First-principles data

## monoclinic Nb<sub>2</sub>S<sub>3</sub> (P2<sub>1</sub>/m)
DFT (r2SCAN) results
orbital-resolved DOS at E<sub>F</sub> for Nb 4d (eV⁻¹ per Nb atom): 0.85
orbital-resolved DOS at E<sub>F</sub> for S 3p (eV⁻¹ per S atom): 0.13

## orthorhombic SrInP (Pnma)
r2SCAN+rVV10 results
average Bader volume of Sr: 20.3 Å3
average Bader volume of In: 26.4 Å3
average Bader volume of P: 35.2 Å3

## Ta5GaGe2 (I4/mcm)
DFT (r2SCAN) results
orbital-resolved DOS at E<sub>F</sub> for Ta 5d (eV⁻¹ per Ta atom): 0.23
orbital-resolved DOS at E<sub>F</sub> for Ga 4s (eV⁻¹ per Ga atom): 0.002
orbital-resolved DOS at E<sub>F</sub> for Ga 4p (eV⁻¹ per Ga atom): 0.029
orbital-resolved DOS at E<sub>F</sub> for Ge 4s (eV⁻¹ per Ge atom): 0.002
orbital-resolved DOS at E<sub>F</sub> for Ge 4p (eV⁻¹ per Ge atom): 0.047

## hexagonal Sr<sub>2</sub>Au<sub>2</sub>SbAs (P-6m2)
r2SCAN+rVV10 results
number of 5d electrons per gold atom in filled states: 9.7
Au 5d-band center vs. E<sub>F</sub> (occupied states): -5.33 eV
number of 5s electrons per antimony atom in filled states: 1.7
Sb 5s-band center vs. E<sub>F</sub> (occupied states): -10.10 eV
number of 5p electrons per antimony atom in filled states: 4.4
Sb 5p-band center vs. E<sub>F</sub> (occupied states): -3.18 eV

## monoclinic Tl<sub>2</sub>Cd<sub>3</sub>Cl<sub>8</sub> (C2/m)
r2SCAN+rVV10 results
calculated bandgap energy: 3.93 eV

## orthorhombic K<sub>2</sub>CoTiS<sub>4</sub> (Fddd)
hybrid DFT (HSE06) results
calculated bandgap energy: 2.73 eV

## rhombohedral MgTeO<sub>3</sub>·6H<sub>2</sub>O (R3)
r2SCAN+rVV10 shifted to the HSE06 gap results
refractive index extrapolated to infinite wavelength: 1.61
ε<sub>∞</sub>: 2.61
n at 589 nm: 1.63
long-wavelength refractive-index anisotropy: 0.051
Δn(589 nm): 0.056
ν<sub>d</sub>: 43

## tetragonal Ag<sub>2</sub>Au (I4/mmm)
DFT (r2SCAN) results
D(E<sub>F</sub>) with spin-orbit interaction: 0.25 per eV per atom